Computed values

1. CdTe [F-43m], in biaxial tension in (111), equal strains in the plane, free along its normal: r2SCAN (remark: past the first instability in r2SCAN) separation of the cadmium–tellurium neighbours most extended by the load when biaxially strained by 16% 3.164 Å, separation of the cadmium–tellurium neighbours most extended by the load when biaxially strained by 18% 3.214 Å, separation of the cadmium–tellurium neighbours most extended by the load when biaxially strained by 20% 3.264 Å, separation of the cadmium–tellurium neighbours most extended by the load when biaxially strained by 22% 3.314 Å, separation of the cadmium–tellurium neighbours most extended by the load when biaxially strained by 24% 3.365 Å, separation of the cadmium–tellurium neighbours most extended by the load when biaxially strained by 26% 3.416 Å